DFT results

| Formula | Symmetry | Case | Functional | E_strained − E_unstrained [meV/atom] | Half-trace of the in-plane stress tensor (compression negative) [GPa] |
|---|---|---|---|---|---|
| ordered In0.25Ga0.75P0.75Sb0.25 | P3m1 | +0.8% equibiaxial strain in (11-20) | PET-OMat-S (machine-learned potential) | 1.219 | 0.978 |